First-principles data

compound & case & functional & remark & result \\
\hline
crystalline silicon (Fd-3m) doped to 1.5×10²¹ cm⁻³ with substitutional tellurium (3.12 atomic percent) & periodic array of neutral dopants, at the undoped r2SCAN lattice, no spin-orbit coupling & r²SCAN & not checked against measurements & Fermi level above the conduction band edge 0.526 eV \\
Si3Ge (P-4m2) with Sb on 3.12% of the Ge sites (3.8×10²⁰ cm⁻³) & ordered alloy, periodic array of neutral dopants, at the undoped r2SCAN lattice, no spin-orbit coupling & HSE06 on r²SCAN geometries & not checked against measurements; the sampled k-points may miss some valleys & Fermi level above the conduction band edge (undoped host with as many electrons in jellium) 0.301 eV \\
ZnO (P63mc) at a doping level of 1.2×10²¹ cm⁻³ (2.78% substitution of Zn by Si) & periodic array of neutral dopants, at the undoped r2SCAN lattice, no spin-orbit coupling & HSE06 on r²SCAN geometries & not checked against measurements & Fermi level above the conduction band edge 1.725 eV \\
ZnO (P63mc) at a doping level of 1.2×10²¹ cm⁻³ (2.78% substitution of Zn by Mo) & periodic array of neutral dopants, at the undoped r2SCAN lattice, site symmetry 3m, no spin-orbit coupling & LAK on r²SCAN geometries & not checked against measurements; the Fermi level is uncertain & Fermi level above the conduction band edge 1.589 eV \\